Simulation summary

[r²SCAN] Ca₂AuIn₈ in No. 123: atomic volume = 25.2 Å³/atom
[r²SCAN+rVV10] (111̄)-oriented BaSr₂Sn₃O₉ surface in No. 5: E_surf = 1.54 J m⁻²